Simulation summary

crystal	symmetry	functional	density ρ [g/cc]	formation energy with respect to competing phases [meV atom⁻¹]	cohesive energy (E<sub>coh</sub>) [eV atom⁻¹]	experiment
rhombohedral As<sub>4</sub>Ba<sub>2</sub>Cd<sub>2</sub>Ce	R-3m	DFT (r2SCAN)	5.93	29	3.52	-
monoclinic CdO<sub>6</sub>V<sub>2</sub>	C2/m	DFT (r2SCAN)	4.21	-11	5.35	density 4280 kg/m³